oxygen vacancy in amorphous gallium–zinc oxide (Ga:Zn atomic ratio 2:1), mean over samples, EF = Ec, versus ½O2 by r²SCAN (remark: a learned potential made the glass; not checked against measurements) -> lowest formation energy plus long-range migration barrier (charge +2) 4.58 eV
interstitial H in amorphous In-Ga-Zn-O with an In:Ga:Zn atomic ratio of 2:1:1, sample #6 (171 atoms), Fermi level at the CBM, relative to ½H2 by HISS (remark: a learned potential made the glass; the activation energy is too high, to judge by measurements) -> lowest formation energy plus long-range migration barrier (charge +1) 0.50 eV
V_O defect in amorphous InGaZnO4 with a low density of 4.75 g/cm³, sample #1 (168 atoms), Fermi level at the CBM, relative to ½O2 by HSE (remark: a learned potential made the glass; not checked against measurements) -> lowest formation energy plus long-range migration barrier (charge +2) 4.37 eV
interstitial H in amorphous In-Zn oxide (In:Zn = 1:3), 153-atom sample no. 7, Fermi level at the conduction band minimum, against ½H2 by HSE06 (relaxed in HSE06) (remark: a learned potential made the glass; the activation energy is too high, to judge by measurements; the highest saddle's energy is only estimated) -> lowest formation energy plus long-range migration barrier (charge +1) -0.02 eV
O-vacancy defect in a-In-Ga-Zn-O of metal composition In:Ga:Zn = 2:3:1 (atomic), sample #8 (174 atoms), Fermi level at the CBM, relative to ½O2 by DD-PBE0 (remark: a learned potential made the glass; not checked against measurements; corrected for the glass's own relaxation) -> lowest formation energy plus long-range migration barrier (charge +2) 4.18 eV
interstitial H in amorphous In-Ga-Zn-O with an In:Ga:Zn atomic ratio of 1:4:1, sample #4 (174 atoms), Fermi level at the CBM, relative to ½H2 by HSE06 (relaxed in HSE06) (remark: a learned potential made the glass; the activation energy is too high, to judge by measurements) -> lowest formation energy plus long-range migration barrier (charge +1) 0.68 eV
an O vacancy in amorphous Ga-Zn oxide (Ga:Zn = 1:5), 150-atom sample no. 5, Fermi level at the conduction band minimum, against ½O2 by HISS (remark: a learned potential made the glass; not checked against measurements) -> lowest formation energy plus long-range migration barrier (charge +2) 5.68 eV
interstitial H in amorphous In-Ga-Zn-O with an In:Ga:Zn atomic ratio of 2:1:3, sample #5 (162 atoms), Fermi level at the CBM, relative to ½H2 by r²SCAN (remark: a learned potential made the glass; the activation energy is too high, to judge by measurements) -> lowest formation energy plus long-range migration barrier (charge +1) -0.04 eV
interstitial H in amorphous In-Zn oxide (In:Zn = 5:1), 174-atom sample no. 4, Fermi level at the conduction band minimum, against ½H2 by DD-PBE0 (remark: a learned potential made the glass; the activation energy is too high, to judge by measurements) -> lowest formation energy plus long-range migration barrier (charge +1) 0.06 eV
O-vacancy defect in a-In-Ga-Zn-O of metal composition In:Ga:Zn = 3:1:1 (atomic), sample #6 (168 atoms), Fermi level at the CBM, relative to ½O2 by HISS (remark: a learned potential made the glass; not checked against measurements) -> lowest formation energy plus long-range migration barrier (charge +2) 4.35 eV